First-principles data

DFT-r2SCAN run on trigonal scandium fluoride (P3_121) finished: rigidity modulus = 13 GPa, Young's modulus E = 36 GPa
r²SCAN+rVV10 run on MgGaAlSnAs4 (I-4) finished: rigidity modulus = 34 GPa, Young's modulus E = 86 GPa
r²SCAN+U run on monoclinic Mg7MnV2O10 (C2/m) finished: rigidity modulus = 120 GPa, Young's modulus E = 290 GPa
r²SCAN+U run on CuVO3 (Im-3) finished: rigidity modulus = 108 GPa, Young's modulus E = 279 GPa
DFT-PBEsol run on rhombohedral Na3Mg3Zr7NbN14 (R3) finished: rigidity modulus = 124 GPa, Young's modulus E = 300 GPa
r²SCAN+U+rVV10 run on rhombohedral MnPdF4 (R-3) finished: rigidity modulus = 36 GPa, Young's modulus E = 98 GPa
DFT-r2SCAN run on monoclinic AlRuO4 (P2/c) finished: rigidity modulus = 129 GPa, Young's modulus E = 328 GPa
r²SCAN+U run on hexagonal manganese(II) oxide (P6_3/mmc) finished: rigidity modulus = 58 GPa, Young's modulus E = 156 GPa; vs experiment: MnO (cubic, Fm-3m): Young's modulus = 173 GPa (polycrystal, 293 K); MnO (rock salt, Fm-3m): shear modulus = 68.9 GPa (single crystal, 303 K, Hill average from single-crystal constants, resonance)